Calculated properties

HSE06 predicts that the vanadium interstitial in c-elemental silicon (charge 0, spin 5/2, about Td symmetry, nucleus: Si with 4 Si at 2.35 to 2.36 Å, 8.18 Å from the atom with the most spin, mean of 12 alike) (remark: the ground state is unsure) has a spin density integrated over the atom's Voronoi cell of 0.006 electrons, a s-orbital spin population in the atom's PAW sphere of 0.001 electrons and a N$_{p}$↑ − N$_{p}$↓ in the atom's PAW sphere of 0.001 electrons.
DD-PBE0 on HSE06 geometries predicts that the Ti$_{\mathrm{Hf}}$-H$_{\mathrm{i}}$ associate in monoclinic hafnium dioxide (P2$_{1}$/c) (charge 0, spin 1/2, about C1 symmetry, nucleus: Hf with 7 O at 2.04 to 2.24 Å, 3.51 Å from the atom with the most spin) has a spin density integrated over the atom's Voronoi cell of 0.001 electrons.
r²SCAN on HSE06 geometries gives the V$_{\mathrm{Si}}$-O$_{\mathrm{i}}$ associate in β-trisilicon tetranitride (P6$_{3}$/m) (charge +3, spin 1/2, about C1 symmetry, nucleus: Si with 4 N at 1.72 to 1.83 Å, 2.74 Å from the atom with the most spin) a spin density integrated over the atom's Voronoi cell of 0.011 electrons.
PBEsol on HSE06 geometries predicts that a Fe$_{\mathrm{i}}$ center in 4H-carborundum (P6$_{3}$mc) (4H polytype, charge 0, spin 1, about C3v symmetry, nucleus: Si with 4 C at 1.81 to 1.89 Å, 3.86 Å from the atom with the most spin, mean of 3 alike) has a spin density integrated over the atom's Voronoi cell of 0.006 electrons.
r²SCAN on HSE06 geometries predicts that a Fe$_{\mathrm{Si}}$ center in sinoite (disilicon dinitride oxide) (charge -1, spin 5/2, about C1 symmetry, nucleus: Si with 1 O at 1.58 Å and 3 N at 1.73 to 1.74 Å, 3.18 Å from the atom with the most spin) has a spin density integrated over the atom's Voronoi cell of 0.015 electrons.
DD-PBE0 on HSE06 geometries gives a Fe$_{\mathrm{Si}}$ center in α-quartz silicon dioxide (P3$_{2}$21) (charge -2, spin 2, about C2 symmetry, nucleus: Fe with 4 O at 1.95 Å, part of the defect and with the most spin) a spin density integrated over the atom's Voronoi cell of 3.749 electrons.
DD-PBE0 on HSE06 geometries gives a V$_{\mathrm{Si}}$ center in hafnon (hafnium orthosilicate) (charge -3, spin 1/2, about Cs symmetry, nucleus: Hf with 8 O at 1.97 to 2.42 Å, 2.13 Å from the atom with the most spin) (remark: this charge is never the stable one) a spin density integrated over the atom's Voronoi cell of -0.006 electrons.
DD-PBE0 on HSE06 geometries predicts that an As$_{\mathrm{N}}$ center in wurtzite aluminium nitride (charge +3, spin 1/2, about C1 symmetry, nucleus: Al with 4 N at 1.86 to 1.91 Å, 4.97 Å from the atom with the most spin) has a spin density integrated over the atom's Voronoi cell of 0.008 electrons.
DD-PBE0 on HSE06 geometries gives Cu on Si's site in zinc-blende SiGe (F-43m) (an ordered alloy, charge -2, spin 1/2, about Cs symmetry, nucleus: Ge with 4 Si at 2.40 to 2.41 Å, 3.99 Å from the atom with the most spin, mean of 2 alike) a spin density integrated over the atom's Voronoi cell of 0.025 electrons.
HSE06 predicts that a vacancy of Ge next to interstitial O in diamond-cubic Ge (Fd-3m) (at the measured lattice, charge -1, spin 1/2, about Cs symmetry, nucleus: Ge with 3 Ge at 2.46 to 2.55 Å, with the most spin) (remark: probably depends on the cell's size; sensitive to the k-mesh) has a spin density integrated over the atom's Voronoi cell of 0.199 electrons, a s-orbital spin population in the atom's PAW sphere of 0.063 electrons, a N$_{p}$↑ − N$_{p}$↓ in the atom's PAW sphere of 0.075 electrons and an integrated d spin density inside the atomic PAW sphere of -0.001 electrons.
HSE06 gives a Ti$_{\mathrm{Ga}}$ center in wurtzite gallium(III) nitride (charge 0, spin 1/2, about Cs symmetry, nucleus: Ti with 4 N at 1.99 to 2.04 Å, part of the defect and with the most spin) a spin density integrated over the atom's Voronoi cell of 0.884 electrons, a s-orbital spin population in the atom's PAW sphere of 0.007 electrons, a N$_{p}$↑ − N$_{p}$↓ in the atom's PAW sphere of 0.005 electrons and an integrated d spin density inside the atomic PAW sphere of 0.842 electrons.
DD-PBE0 on HSE06 geometries gives a vacancy of Ga next to a vacancy of P in zinc-blende GaP (F-43m) (charge +1, spin 1/2, about Cs symmetry, nucleus: Ga with 4 P at 2.34 to 2.41 Å, 5.77 Å from the atom with the most spin, mean of 2 alike) a spin density integrated over the atom's Voronoi cell of 0.016 electrons.